Simulation summary

* CuGaSSe, two-dimensional crystal: PET-OMat-S (machine-learned potential) lowest optical phonon at the zone centre (negative if imaginary) -41.96 cm⁻¹
* Hf2Ti5N7 (Immm): GGA-PBEsol density of states within about 0.4 eV of the Fermi level 0.387 states/eV per atom
* BP, two-dimensional crystal: PBEsol0 ionization potential 5.8 eV
* In3GaSbAs3 (Pmm2), -1% biaxial strain in the (001) plane: GGA-PBEsol volume 28 Å³ per atom
* BiFeO3 (R3c), biaxially strained by +0.5% in the (0001) plane: revTPSS (remark: not the ground state) density of states within about 0.2 eV of the Fermi level 0.552 states/eV per atom, spin polarisation near the Fermi level -53.74 %, largest spin moment on one atom 2.955 μB [measured: unstrained BiFeO3 (R3c): ordered moment = 3.75 μB (for Fe)]
* Na2TaNbO6 (R3): MACE-MPA-0 (machine-learned potential) shear modulus (Hill average) 57.64 GPa, Young's modulus (Hill average) 147.3 GPa, elastic constant C11 208.4 GPa, elastic constant C12 68.79 GPa, elastic constant C13 64.16 GPa, elastic constant C33 186.7 GPa
* Cs2PbSnCl6 (P4/mmm): GGA-PBE elastic constant C13 8.15 GPa, elastic constant C33 49.19 GPa, elastic constant C44 5.76 GPa
* Cu6S4SeTe (P3m1): PET-MAD-S 1.6 (machine-learned potential) elastic constant C44 16.37 GPa, Poisson's ratio (Hill average) 0.400, longitudinal speed of sound in a polycrystal 4.514 km/s, transverse speed of sound in a polycrystal 1.842 km/s, elastic Debye temperature 233.7 K